CuPt3Al8 [Pm-3m]
functional: r²SCAN
remark: doubtful; without LO-TO splitting
highest phonon wavenumber at q = 0 (without LO–TO splitting): 329 cm^-1